{"compound": "B2NP", "space_group": "P-4m2", "system": "under biaxial strain of +3% in the (110) plane, other dimensions fixed", "method": "mBEEF", "energy relative to the unstrained structure [meV per atom]": 26.96, "average in-plane normal stress (+ tensile, − compressive) [GPa]": 16.52}
{"compound": "Sc3SiC", "space_group": "Pm-3m", "method": "HSE06", "minimum optical phonon frequency ω_min at the Γ point (imaginary modes negative) [cm⁻¹]": 178.9}